Computed values

The boron–zinc complex (B_Ga–Zn_Ga) in wurtzite gallium nitride (charge -1, C1 symmetry, local vibrational mode: the 6th highest of 8, in a phonon gap) was studied in r2SCAN (remark: its lab check passed, but had no case like this), where its ¹¹B→¹⁰B isotope shift of the harmonic frequency for the defect's B atom equals 4.2 cm⁻¹.
the reaction Ti(CH3CH(CH3)O)(CH3C(CH3)O)* → Ti(CH3CH(CH3)O)* + CH3C(CH3)O* on Si/Ti-terminated C54-TiSi2(131) (axes a < b < c) was studied in rev-vdW-DF2 (remark: the saddle has no imaginary mode on a rigid slab; the barrier may be too low, as DFT didn't follow the whole path), where its d(Ti–O) at the transition state for the bond being cleaved equals 3.25 Å, its q_ads(TS), net Bader charge equals 0.29 e and its ΔZPE‡ (forward) equals -0.02 eV.
Within r2SCAN, a vacancy on an O site in a stack of m-HfO2(010) with Mo(110) electrodes on both sides (N = 9.4×10¹³ cm⁻², m-HfO2 site coordinated to 4 Hf, 4.0 Å from the electrode's outermost plane at interface 1) (remark: one site in one model) is found to have a Bader charge transfer from defect to electrode, in electrons gained by the electrode of -0.01 and a d_min(Hf–Hf) across the vacancy of 3.29 Å.
Within r2SCAN+rVV10, the etch step *TaBr3 + *Br → TaBr4(g) (the Ta is an adatom, and takes Br from the terrace) on (110) surface of tantalum carrying 3.3 Br per nm² on the terrace (simulation cell with a 1.23 nm² cross-section parallel to the surface) (remark: not checked against measurements; the open-shell product is less sure) is found to have an energy of reaction with the products at infinite separation of 5.75 eV and a negative of the adsorption energy of the gaseous product in its most stable adsorbed form found of 5.45 eV.
Carbon trapped by the silicon vacancy in titanium monosilicide [Pnma, orthorhombic] (7 Ti and 2 Si around the carbon atom) was studied in RPBE on rescaled r2SCAN geometries (remark: not checked against measurements), where its ZPE-uncorrected E_bind(C_i–vacancy) with attraction taken as positive equals 2.13 eV and its Eb(C–vacancy) for interstitial C (positive = bound, incl. r²SCAN ZPE) equals 2.18 eV.
Ca on Si's site in diamond cubic Si [Fd-3m] was studied in r2SCAN, where its shortest Ca–Si separation, defect charge +2 equals 2.74 Å, its Δr(Ca) from the lattice site, q = +2 equals 1.17 Å, its shortest Ca–Si separation, defect charge +1 equals 2.73 Å, its Δr(Ca) from the lattice site, q = +1 equals 1.15 Å, its shortest Ca–Si separation, defect charge 0 equals 2.73 Å and its Δr(Ca) from the lattice site, q = 0 equals 1.19 Å.
Within r2SCAN, the hafnium–vacancy complex (Hf_Si–V_O) in quartz (silica) [P3_221, trigonal] (in the q = 0 charge state) (remark: such values missed their lab check) is found to have an initial-state O 1s core-level shift (CLS, binding-energy scale) from pristine bulk for one atom in the shell 3.3 Å from the defect center, higher in value of the shell's 2 site classes of 0.30 eV, an initial-state O 1s core-level shift ΔEB with respect to the perfect crystal for the atom at 3.4 Å from the defect centre of 0.23 eV, an initial-state O 1s core-level shift ΔEB with respect to the perfect crystal for the atom at 3.5 Å from the defect centre of -0.04 eV, an initial-state O 1s core-level shift ΔEB with respect to the perfect crystal for the atom at 3.6 Å from the defect centre of 0.12 eV and an initial-state O 1s core-level shift ΔEB with respect to the perfect crystal for the atom at 3.9 Å from the defect centre of 0.02 eV.
interstitial H in amorphous In-Ga-Zn oxide (In:Ga:Zn = 4:1:1) (mean over sites) was studied in HISS + transition-state theory with r2SCAN prefactors (remark: a learned potential made the glass; not checked against measurements; only 5 of 28 sites gave a value; in r2SCAN it would probably ionise first at most sites; a larger cell would probably lower r2SCAN's barrier at most sites), where its log10 k_hop(100 °C) in s⁻¹, minimum-Ea transfer of H from a metal cation to a lattice oxygen giving OH, charge state -1 equals -4.1, its log10 k_hop(250 °C) in s⁻¹, minimum-Ea transfer of H from a metal cation to a lattice oxygen giving OH, charge state -1 equals 1.0 and its log10 k_hop(400 °C) in s⁻¹, minimum-Ea transfer of H from a metal cation to a lattice oxygen giving OH, charge state -1 equals 3.8.
The reaction TaCl5 → TaCl4* + Cl* at a full inhibitor layer of butanethiol (bound by BuSH → C4H9S* + ½ H2; 5.9 per nm²) on bare Mo(110) surface (cell footprint 1.54 nm²) was studied in optB88-vdW//r2SCAN+rVV10 (remark: not checked against measurements; its electronic state is in doubt; the inhibitors move aside, over an unknown barrier; the top may be a constrained point on the way into the layer), where its ΔE‡ relative to the separated reactants equals 2.51 eV.
Within HSE06, a Ga dangling bond (backed by three N) with added OH near the interface of Al2SiO5 on GaN(0001) (0.8 Å from the Al2SiO5/Ga-face GaN(0001) interface (interface 1), on the GaN side) (remark: one site in one model; the passivant also bonds to other atoms) is found to have a total spin magnetization in charge state 0 of 0.00 Bohr magnetons.
Within HSE06 + transition-state theory with a kT/h prefactor, near-interface oxygen vacancy in a-SiO2/a-InGaZnO4, structural model 2 (1.8 Å into the amorphous SiO2 from interface 1, total charge +1, reaction: among the atoms of Si-H-Si, a step that breaks In-O, In-O, Zn-O, O-Si and Si-H and forms In-O, In-O, Si-Si and O-H) (remark: one path at one site in one model; a more direct path may be much lower; more than one step, with one saddle converged; the products have a lower arrangement; not checked against measurements) is found to have a base-10 logarithm of the reverse rate constant (s⁻¹) including zero-point energy at 125 °C of -6.7 and a base-10 logarithm of the reverse rate constant (s⁻¹) including zero-point energy at 400 °C of 1.5.
Within r2SCAN+rVV10, the reaction Zr(NMe2)4 → Zr(NMe2)3* + NMe2* (Zr(NMe2)4 = tetrakis(dimethylamido)zirconium) on bare W(110) (1.13 nm² cell) (remark: not checked against measurements) is found to have a reaction energy with the products still adsorbed, referenced to the separated reactants of -4.42 eV.
Fe on Pt(110) in pseudomorphic registry was studied in rev-vdW-DF2 (remark: the same calculation in r2SCAN+rVV10 missed its lab check on wetting), where its wetting energy per atom for monolayer 1 (relative to unstrained bulk metal, negative if wetting is favorable) equals -0.44 eV, its energy cost per atom of growing monolayer 2 from strain-free bulk metal equals 0.70 eV, its energy cost per atom of growing monolayer 3 from strain-free bulk metal equals -0.04 eV, its energy per unit area to cover the bare substrate with one monolayer taken from the bulk metal equals -0.64 J/m2, its monolayer binding energy per adatom, relative to atoms in vacuum, for the first ML (> 0 if bound) equals 5.47 eV and its energy per atom to bury the first monolayer beneath the top substrate layer equals -0.02 eV.
gaseous LiH (name: lithium hydride) was studied in B2GP-PLYP-D3(BJ)//ωB97X-D3(BJ) (remark: not checked against measurements; more diffuse functions might bind the anion more), where its vertical photodetachment energy of the anion equals 0.31 eV.
Within r2SCAN ΔSCF on r2SCAN+rVV10 geometries, a surface Al atom (bonded to 6 Ru and 2 Al, and to O of the adsorbate; 0.1 Å above the adsorbate-free surface's top heavy atom) beside intact adsorbed Ti(OMe)4 on bare RuAl(110) surface (adsorption density 1.00 nm⁻²) (remark: its lab check passed, but had no case like this; its calibration, in a metal, may not carry over) is found to have a binding energy of the Al 2p3/2 photoemission line (zero at the Fermi level, calibrated using one measured line) of 72.25 eV.
Within r2SCAN, an O atom (bonded to 4 Zn; 3.13 Å from the defect) at interstitial H (charge -1; as H on metal; nearest metals Zn at 1.7 Å, Zn at 1.7 Å, Zn at 2.6 Å, In at 3.0 Å and Zn at 3.1 Å) in amorphous ternary oxide containing indium and zinc in a mole ratio of 1 to 3 (remark: not checked against measurements; a learned potential made the glass; usually not the lowest form at this charge; includes a lasting rearrangement of the glass; without the cell's charged background, about 0.2 eV higher per unit of positive charge; with the core hole its sign may differ) is found to have an initial-state ΔBE(O 1s) vs. the O mean in the defect-free film of 0.35 eV and a defect-induced initial-state shift in the O 1s binding energy of the same atom of -0.05 eV.
Within PBEsol (partly with r2SCAN force constants) + T-matrix, gold on the silicon site (Au_Si) in 3C-silicon carbide (neutral defect with 3 unpaired electrons) (remark: not checked against measurements; leaves out scattering by the defect's spin or reorientation; from a small supercell, whose images affect the defect strongly) is found to have a resonance frequency for phonon scattering of 2.9 THz.
An interstitial lithium atom (Li_i) in B4 zinc oxide (in the q = +1 charge state) was studied in r2SCAN, where its smallest eigenvalue of the on-site force-constant matrix of Li equals 4.2 eV/Å², its on-site IFC of Li (intermediate axis) equals 6.6 eV/Å² and its on-site force constant of Li along the stiffest direction equals 6.6 eV/Å².
Within PBEsol ΔSCF on r2SCAN+rVV10 geometries, a surface Ga atom (bonded to 4 O, and to C of the adsorbate; 1.6 Å below the adsorbate-free surface's top heavy atom) beside intact adsorbed (3-dimethylaminopropyl)dimethylindium on clean a-InGaZnO4 slab (adsorption density 0.86 nm⁻²) (remark: its lab check passed, but had no case like this; one small patch, and a learned potential made the glass; partly dissociated, with a bond stretched by over 18%; at best metastable, as a reacted form is lower) is found to have a Ga 2p3/2 BE shift from the substrate signal of -0.45 eV.
The reaction Hf-O + H2 → Hf-H + H-O of one molecule with one Hf-O bond in HfSiO4 (amorphous) (at one 2.07 Å bond picked as typical, with the attacked Hf bonded to 6 O, and the leaving O to 1 Si and 2 Hf at angles of 100° and 141° to the bond, in the product) was studied in r2SCAN+rVV10 (remark: a learned potential made the glass; other bonds change too; the attacked bond doesn't fully break), where its attacked-Hf Bader charge equals 2.65 e, its AIM charge on the departing oxygen atom equals -1.39 e, its AIM charge on the attacking hydrogen atom from the reactant molecule equals -0.52 e and its q_Bader(transferred H) equals 0.65 e.
Within r2SCAN+rVV10, Ti(OEt)4 adsorbed on bare Cu(111) (coverage 0.67 per nm², intact) is found to have a sum of the net atomic Bader charges over the adsorbate of -0.09 e and a Φ(with adsorbate) − Φ(without adsorbate) of -1.76 eV.
Within r2SCAN, an O atom (neighbours Ga at 1.81 Å (which has 3 O), Zn at 1.87 Å (4 O), Zn at 1.91 Å (4 O); 2.89 Å from the defect) at an O vacancy (charge +1; the missing O was bonded to 2 Ga and 2 Zn; nearest metals Ga at 1.8 Å, Zn at 2.2 Å, Zn at 2.4 Å, Ga at 3.0 Å and Zn at 3.1 Å) in amorphous oxide with a metal composition of In:Ga:Zn = 1:3:6 (remark: a learned potential made the glass; it may ionize in a larger cell; this form is never the stable one in HSE06) is found to have a s-projected atomic spin population (PAW sphere) of 0.008 electrons and a p component of the local spin magnetization in the PAW sphere of 0.038 electrons.
KNbO3 perovskite ((001) film, +3% biaxial epitaxial strain, Amm2, apc ≤ bpc) was studied in PBEsol (remark: the same calculation in PBEsol on the r2SCAN+rVV10 structure missed its lab check), where its optical dielectric constant ε_opt (E ∥ a) equals 4.77, its electronic dielectric constant ε∞ along b equals 4.77 and its c-axis electronic dielectric constant equals 5.57.
antiperovskite Sc3TlC (DFT-r2SCAN optimised crystal structure) was studied in LAK + Boltzmann transport with a constant relaxation time (remark: the same calculation in r2SCAN missed its lab check on Hall coefficients for a constant mean free path; its Fermi surface is small, so slight doping could change this greatly), where its ordinary RH at 295 K (low-field limit, negative if electron-like) equals -123 ×10⁻¹⁰ m³/C.